Computed values

r2SCAN predicts that Pd7Sb3 [C2/m, No. 12] has a states at the Fermi level per eV per atom of its element (Pd 4d) of 0.31, a states at the Fermi level per eV per atom of its element (Sb 5s) of 0.12 and a states at the Fermi level per eV per atom of its element (Sb 5p) of 0.47.

r2SCAN predicts that AgZnScF6 [P-31c, No. 163] has a field gradient Vzz (Ag) of 0.40 ×10²¹ V/m², a field gradient's asymmetry (Ag) of 0.00, a field gradient Vzz (Zn) of 1.44 ×10²¹ V/m², a field gradient's asymmetry (Zn) of 0.00, a quadrupole coupling size (Zn) of 4.24 MHz and a highest NQR line (Zn) of 1.27 MHz.

r2SCAN predicts that HfNiSb [P-6m2, No. 187] has a field gradient Vzz (Hf) of -3.54 ×10²¹ V/m², a field gradient's asymmetry (Hf) of 0.00, a quadrupole coupling size (Hf) of 288 MHz, a highest NQR line (Hf) of 61.8 MHz, a field gradient Vzz (Ni) of -3.28 ×10²¹ V/m² and a field gradient's asymmetry (Ni) of 0.00.

r2SCAN gives Ca3Mg2Zn2 [C2/m] a volume of 27 Å³ per atom.

r2SCAN gives Ca3Al11 [Immm, No. 71] a wavelength (dip in reflectance) of 670 nm and a reflectance (dip in reflectance) of 61 %.

r2SCAN predicts that Y8C3OSe4 [R-3m, No. 166] has a field gradient Vzz (C) of -0.29 ×10²¹ V/m², a field gradient's asymmetry (C) of 0.27, a field gradient Vzz (O) of -0.30 ×10²¹ V/m², a field gradient's asymmetry (O) of 0.00, a quadrupole coupling size (O) of 0.186 MHz and a highest NQR line (O) of 0.056 MHz.

r2SCAN predicts that Sc2Ru3Sn [Cmmm] has a formation energy of -0.5 eV per atom.

r2SCAN predicts that Ti6InAl [P-6m2, No. 187] has a states at the Fermi level of 0.42 per eV per atom.

r2SCAN predicts that HfRh4Zn2Al [P4/mmm, No. 123] has an electrons per atom (filled shells, Al 3p) of 2.4 and a band centre from the Fermi level (filled shells, Al 3p) of -3.76 eV.

r2SCAN predicts that Y3Mg3CuAgGa [P-6, No. 174] has an interband ε2 (0.5 eV) of 74, an interband ε2 (0.75 eV) of 60, an interband ε2 (1 eV) of 36, an interband ε2 (1.25 eV) of 25, an interband ε2 (1.5 eV) of 24 and an interband ε2 (2 eV) of 18.

r2SCAN gives Sc6SiTe2 [Pnma, No. 62] a mean Bader basin volume (Sc) of 16.5 Å³, a mean Bader basin volume (Si) of 33.4 Å³ and a mean Bader basin volume (Te) of 36.7 Å³.

r²SCAN+U+rVV10 predicts that RbTlCo2Br6 [C2/c] has a net magnetic moment of 0.0 μB per atom.